Task: estimate the HISS result for an indium dangling bond with two P neighbours and one O neighbour plus an added H atom, near an Al2O3/InP(001) (In-terminated) interface (interface 2: InP(001)/Al2O3, lower InP face, cation termination, 0.3 Å into InP) (remark: one site in one model; shallow levels aren't counted; a lower structure may be missing; a form with H as a separate proton is probably lower).
Answer: charge state with the lowest formation energy at every Fermi level in the InP gap 0.00 e